Simulation summary

tetragonal ZnIn₂Se₄ [I-4, No. 82], In_Zn× defect, 35-atom cell, μ_i = μ_i(pure element) by MS2 (remark: doubtful: it includes the strain energy of another functional's geometry) => defect formation energy 1.36 eV
tetragonal LaRhSi₃ [I4mm, No. 107], Siᵢ× defect, 25-atom cell, μ_i = μ_i(pure element) by r2SCAN => defect formation energy 2.59 eV
PbCdI4 [P3m1], neutral Cd-on-Pb antisite, 24-atom cell, from the pure elements by LDA => defect formation energy 0.20 eV
orthorhombic ordered Sn₀.₁₂₅Si₀.₈₇₅ [Cmm2, No. 35], Cuᵢ× defect, 24-atom host supercell, Sn-rich regime by MS2 (remark: doubtful: it includes the strain energy of another functional's geometry) => defect formation energy 1.54 eV
TlBiSeTe [R3m], neutral Te-on-Se antisite, 28-atom cell, from the pure elements by PET-MAD-S 1.6 (machine-learned potential) => defect formation energy 0.33 eV
orthorhombic ordered AlP₀.₂₅As₀.₇₅ [Pmm2, No. 25], Al_P× defect, in-plane strain: -2.4% biaxial, plane: (001), cell size: 32 atoms, μ_i = μ_i(pure element) by LDA (remark: doubtful: it includes the strain energy of another functional's geometry) => defect formation energy 4.12 eV
rhombohedral LiH [R-3m, No. 166], Liᵢ× defect, biaxially strained by -2.4% in the (111) plane, supercell of 54 atoms, hydrogen-rich by MACE-MPA-0+D3(BJ) (machine-learned potential) => defect formation energy 2.84 eV
trigonal La₃YO₆ [P3m1, No. 156], Va_La× defect (site 1 of 3), 40-atom cell, μ_i = μ_i(pure element) by PBEsol => defect formation energy 12.38 eV
orthorhombic Ag₁₂Sn₃Sb [Pmm2, No. 25], Sn_Ag× defect (site 5 of 8), 32-atom cell, μ_i = μ_i(pure element) by SevenNet-0 (machine-learned potential) => defect formation energy 0.34 eV
trigonal PtSeTe [P3m1, No. 156], Pt_Se× defect, 27-atom cell, μ_i = μ_i(pure element) by SCAN (remark: doubtful: it includes the strain energy of another functional's geometry) => defect formation energy 0.48 eV
tetragonal LiCuIn₂Te₄ [I-4, No. 82], Li_Cu× defect, in-plane strain: +2% biaxial, plane: (001), cell size: 32 atoms, μ_i = μ_i(pure element) by PBEsol => defect formation energy -1.49 eV
monoclinic Ta₅NbN₆ [Pm, No. 6], Va_N× defect (site 6 of 6), 24-atom cell, μ_i = μ_i(pure element) by PBEsol => defect formation energy 3.51 eV
tetragonal PtCuAl₄ [I422, No. 97], Cu_Al× defect, 24-atom cell, μ_i = μ_i(pure element) by SevenNet-0 (machine-learned potential) => defect formation energy 0.37 eV
orthorhombic FeCoPd [Imm2, No. 44], Pd_Co× defect, 27-atom cell, μ_i = μ_i(pure element) by PBEsol => defect formation energy -0.21 eV
tetragonal SnO₂ [I-42d, No. 122], Hᵢ× defect, 24-atom host supercell, O-rich regime by PBE => defect formation energy -0.05 eV
trigonal Cs₅RbCl₆ [P-3m1, No. 164], Hᵢ× defect, 36-atom cell, μ_i = μ_i(pure element) by LDA (remark: doubtful: it includes the strain energy of another functional's geometry) => defect formation energy 2.12 eV